{"formula": "Fe(110) with an adatom", "case": "added Fe atom (originally bonded to 4 Fe) carrying 1 hfac, 1.44 nm² cell", "xc": "r2SCAN+rVV10", "Bader charge of the Fe atom [e]": 0.47, "Q_Bader(ligands, total) [e]": -2.02, "outward displacement of the Fe atom [Å]": 0.07, "smallest bond length linking the iron atom to the surface [Å]": 2.28, "number of remaining Fe–surface bonds": 3}
{"formula": "amorphous-phase Nb2O5", "case": "reaction Nb-O + CH3OH → Nb-OCH3 + H-O of one molecule with one Nb-O bond, one bond selected for low E_product, r = 1.8 Å, θ(Nb–O–Nb) = 142°, nearest neighbors of attacked Nb: 5 O, of leaving O: 2 Nb", "xc": "r2SCAN+rVV10", "remark": "this method missed its lab check on reaction energies; a learned potential made the glass; other bonds change too; the search is unsure in glasses with a metal; the attacked bond doesn't fully break", "reaction energy ΔE referenced to the isolated molecule and the bare glass, negative if favorable [eV]": -0.85}
{"formula": "c-BN", "case": "Mo interstitial (Mo_i), charge-neutral", "xc": "PBEsol (partly with r2SCAN force constants) + T-matrix and Boltzmann transport", "remark": "the same calculation in r2SCAN missed its lab check; from a small supercell, whose images affect the defect strongly", "defect concentration giving Δκ_L/κ_L,0 = −10% at 300 K [per cm³]": 1e+18, "defect concentration giving Δκ_L/κ_L,0 = −50% at 300 K [per cm³]": 1.5e+19}
{"formula": "zinc-blende GaAs", "sg": "F-43m, #216", "case": "vacancy-S pair (V_Ga–S_As), charge 0, spin 1, about Cs symmetry, nucleus: As with 4 Ga at 2.45 to 2.48 Å, 4.11 Å from the atom with the most spin, mean of 2 alike", "xc": "PBEsol on HSE06 geometries", "remark": "the ground state is unsure; the isotropic part lacks core polarization; in a test radical the isotropic part was over 25% off the all-electron value", "⁷⁵As isotropic hyperfine coupling constant a_iso [MHz]": 10.3, "axial component T of the As-75 hyperfine tensor (A∥ = a_iso + 2T) [MHz]": 6.75}
{"formula": "Si(100)-2×1 fully terminated by H–Si–Si–H dimers", "case": "reaction Si-H* + PO(OMe)3 → Si-PO(OMe)2* + MeOH (ligand exchange on a hydrogen-ended surface), computational cell spanning 1.18 nm^2", "xc": "r2SCAN+rVV10", "new P-Si bond length in the product [Å]": 2.26}
{"formula": "a shorted capacitor of polar (Pca21) Hf0.5Zr0.5O2 (001) between ZrN(110) electrodes", "case": "8 cation planes thick, ordered alloy, rock-salt ZrN strained to fit the film, abrupt single-domain model, polarization counted from cubic fluorite", "xc": "PBEsol on r2SCAN+rVV10 geometries", "remark": "not checked against measurements; the electrode is strained by up to 6.4%; an electrode reconstructed", "E_⊥ in the film (normal to the film plane, negative if opposing P) [MV/cm]": -1.3}
{"formula": "ordered Hf0.5Zr0.5O2", "sg": "Pc, #7", "case": "W replacing Hf (W_Hf), polar orthorhombic phase, Hf and Zr in alternate (001) planes, charge +1, spin 1/2, about C1 symmetry, nucleus: O with 1 W at 2.06 Å, 2 Zr at 2.17 to 2.32 Å and 1 Hf at 2.28 Å, 2.06 Å from the atom with the most spin", "xc": "HSE06 hybrid DFT", "smallest-magnitude principal value of the ¹⁷O hyperfine tensor [MHz]": 4.81, "intermediate-magnitude principal value of the ¹⁷O hyperfine tensor [MHz]": 6.24, "oxygen-17 hyperfine interaction tensor eigenvalue farthest from zero [MHz]": -9.20, "A_iso^core(¹⁷O) [MHz]": 2.20}
{"formula": "beta-Si3N4", "case": "P-Hf pair (P_Si–Hf_Si), charge 0, spin 1/2, about C1 symmetry, nucleus: Si with 4 N at 1.72 to 1.78 Å, 2.88 Å from the atom with the most spin", "xc": "DD-PBE0 on HSE06 geometries", "remark": "this charge is never the stable one", "Voronoi atomic spin population ρ [electrons]": 0.147}